* UPtSn [P-62m]: HISS calculated band gap 0.00 eV
* AgIr$_7$ [Fm$\bar{3}$m]: DFT-r2SCAN mean density of states in a window of roughly ±0.2 eV centred on E$_F$ 1.237 states/eV per atom
* FeMn$_5$ [Amm2]: DFT-PBEsol V/N 10.2 Å3/atom
* NaCl$_3$ [R$\bar{3}$m], -1% strain applied along the [1$\bar{1}$00] axis: DSH calculated band gap 5.34 eV
* C$_6$H$_{10}$ClNO$_2$ [P$\bar{1}$]: rVV10 heat of formation -0.40 eV per atom
* MgCdO2 [P4/mmm]: RPA@r2SCAN heat of formation -2.01 eV per atom
* GaAuSe$_2$ [R$\bar{3}$m]: DFT-HSE06 m$_e$* 0.11 m0
* BiAg$_3$O$_4$ [P$\bar{4}$3m]: WC V/N 16.8 Å3/atom
* Ta$_2$WS$_4$Se$_2$ [P$\bar{6}$m2], (0001)-plane biaxial strain: -3%: HSE06+D3(BJ) mean density of states in a window of roughly ±0.2 eV centred on E$_F$ 0.357 states/eV per atom
* C6H12Se2 [P-1], at 1 GPa: M08-HX calculated minimum vertical band gap 5.263 eV
* Ir2CoPt [P4mm], spins up-down-up-down: DFT-r2SCAN mean density of states in a window of roughly ±0.4 eV centred on E$_F$ 0.967 states/eV per atom, maximum local spin moment 1.974 μ_B
* CdGe$_4$Se$_5$ [I4/mmm]: PET-OMat-S (machine-learned potential) V/N 23.0 Å3/atom